{"formula": "beryllium-doped Hf0.5Zr0.5O2 in the polar Pca2_1 phase, Be on 3.12% of cation sites with compensating V_O on 1.56% of O sites", "case": "(111) film at 0% biaxial strain, one quasi-random Zr16Hf15BeO63 cell, single domain, axis 1 the long one and 3 along the polarization as counted from fluorite", "xc": "PBEsol", "remark": "not checked against measurements", "elastic stiffness C44 [GPa]": 80, "elastic stiffness C55 [GPa]": 76, "elastic stiffness C66 [GPa]": 110}
{"formula": "tetragonal (P42/nmc) HfO2 with Si on 12.5% of the cation sites, with the dopants filling adjacent cation planes in turn, normal to the polar phase's c axis", "case": "stress-free, Hf28Si4O64 cell", "xc": "LDA", "remark": "not checked against measurements; the tetragonal cell is distorted, and is tetragonal only on average; the atoms moved further after the cell was relaxed, which leaves some stress", "direction-averaged optical permittivity": 4.96}
{"formula": "HCN(ads) → CH(ads) + N(ads) on Si-terminated C54-phase TiSi2(111)", "xc": "r2SCAN+rVV10//rev-vdW-DF2", "remark": "the same calculation in rev-vdW-DF2 missed its lab check", "forward barrier E_a,fwd, referenced to the adsorbed reactant [eV]": 1.13, "transition-state energy relative to the gas-phase reactant [eV]": -0.55}
{"formula": "AlCl adsorbate on Ni(111)", "xc": "detailed balance with unit sticking on optB88-vdW//rev-vdW-DF2", "remark": "the same calculation in rev-vdW-DF2 missed its lab check on binding energies", "desorption rate constant at 200 °C, log10(k/s⁻¹)": -14.5, "desorption rate constant at 300 °C, log10(k/s⁻¹)": -9.3, "desorption rate constant at 400 °C, log10(k/s⁻¹)": -5.7}